Calculated properties

* clean W(110), reaction SiH3(NiPr2) → SiH2(NiPr2)* + H* (SiH3(NiPr2) = (diisopropylamino)silane) at a full inhibitor layer of aniline (bound by aniline → C6H6N* + ½ H2; 2.0 per nm²), 1.48 nm² cell: r2SCAN+rVV10 reacting Si···H separation at the transition state 1.85 Å, reacting Si···W separation at the transition state 2.45 Å, reacting H···W separation at the transition state 2.63 Å